Compound	Case	Functional	Remark	Result
aqueous conversion of [Pb(H2O)6]²⁺ (pentagonal pyramidal, singlet) to [Pb(H2O)7]²⁺ (pentagonal bipyramidal, singlet)	balanced by liquid water	ωB97M-V/SMD//B3LYP-D4 with 12 explicit outer waters and a learned potential's vibrations	not checked against measurements; unsure by about 10 kJ/mol	standard Gibbs energy change at 25 °C 9.0 kJ/mol
amorphous-phase InGaZnO4	O atom (bonded to 1 In, 2 Ga and 1 Zn; 2.69 Å from the defect) at an O vacancy holding two H (charge 0; as two H on metals; the missing O was bonded to 2 In and 1 Ga; nearest metals In at 2.0 Å, Ga at 2.0 Å, In at 2.9 Å, Ga at 3.6 Å and Ga at 3.9 Å)	r2SCAN	such values missed their lab check; a learned potential made the glass; includes a lasting rearrangement of the glass	quadrupole coupling C_Q of ¹⁷O -4.40 MHz; field-gradient asymmetry η 0.56
In-Ga-Zn oxide (amorphous, 1:3:2 metal atomic ratio)	H atom (neighbours Ga at 1.64 Å (which has 3 O), Zn at 1.71 Å (3 O); nearest O at 2.72 and 2.73 Å) at an O vacancy holding two H (charge 0; as two H on metals; the missing O was bonded to 2 Ga and 1 Zn; nearest metals Ga at 1.7 Å, Zn at 2.0 Å, Ga at 2.0 Å, Ga at 3.1 Å and In at 3.4 Å)	r2SCAN	such values missed their lab check, which had only other elements; a learned potential made the glass	quadrupole coupling C_Q of ²H 0.098 MHz; field-gradient asymmetry η 0.01
the aqueous cleavage of the W-O bond of WO2(OH)-OWO2OH (a cluster model of WO3) by OH⁻	1 further explicit water, etchant at 1 mol/L, hydrolysis	PBE0-D3(BJ)/SMD//B3LYP-D4	this method missed its lab check; the metal has fewer neighbors than in many solids, so may react far more easily than its film; the metal may hold too few waters; with so few waters the separated reactants lie too high, so the etchant seems too reactive; ωB97M-V's barriers on metals are below measured ones; forms with a further bridge, which can be much lower, were left out	Gibbs energy barrier at 25 °C (largest rise from the reactants or any minimum reached first) 14.7 kJ/mol; log10 of the Eyring rate per bond in s⁻¹ (25 °C, 1 mol/L of etchant) 10.2
gas-phase reaction VI3 → VI2 + I	-	PBE0-D3(BJ)	-	V-I distance to the leaving ligand in the reactant 2.513 Å; total Wiberg-Mayer bond order to the leaving ligand 1.00; relaxed force constant of the bond that breaks 165 N/m; Bader charge on the leaving ligand in the reactant -0.46 e; electronic dissociation energy to unrelaxed fragments 249 kJ/mol
elementary step CH3CH* + * → CH2CH* + H* on Al3Ta(110) with Al termination	-	r2SCAN+rVV10//rev-vdW-DF2	the same calculation in rev-vdW-DF2 missed its lab check	activation barrier from the adsorbed reactant 1.23 eV
amorphous HfO2 with 6.7 OH per nm²	H2O adsorbed on a full inhibitor layer of 3-hexyne (bound by hexyne + H* → C6H11*; 2.5 per nm²), 1.19 nm² cell, gas at 10 Pa	transition-state theory on r2SCAN+rVV10	this method missed its lab check on layers' densities and losses; one patch of a glass that a learned potential made	log10 of the equilibrium fractional coverage by the intact molecule, ignoring reactions (250 °C) -2.9
the reaction CCHCHCCHC* → CHCCHCHC* + C* on Rh(111)	-	optB88-vdW//rev-vdW-DF2	not checked against measurements	reaction energy (each species adsorbed separately) 0.16 eV